DFT results

At the vdW-DF-cx level, a neutral V-on-Hf antisite (site 1 of 2) in AlHf2VO8 (I-4) (24-atom cell) shows a total magnetization of the cell of 1 μB and a maximum site-projected spin moment of 0.823 μB.
According to TPSS, Ta2ScYO8 (P2) has an E_f of -3.24 eV per atom.
According to WC, the orthorhombic MgGeN2(100) surface (10.9 Å film) has an IP of 4.59 eV.
According to DFT-PBEsol, neutral Cl_{i} in ZnLi6Cl8 (Fm-3m) (30-atom cell) has a largest displacement magnitude among host-lattice atoms of 1.814 Å.
At the DFT-PBEsol level, the OsMo(11-20) surface (P-6m2) (9.6 Å film) shows a surface energy per unit area of 3.21 J m⁻².
According to DFT-PBEsol, the InGaCu2O4(11-20) surface (P-3m1) (7.8 Å film) has an EA of 4.35 eV.
According to DFT-PBEsol, a neutral Hf vacancy in Cu2HfP2 (P-3m1) (30-atom cell, from the pure elements) has an energy of formation of 4.25 eV.
According to DFT-PBEsol, VFeO3 (R3c) (remark: doubtful) has a density of electronic states g(E) within roughly 0.4 eV on either side of the Fermi level of 0.605 states/eV per atom, a spin polarization ratio near the Fermi energy of -89.55 % and a maximum site-projected spin moment of 3.592 μB.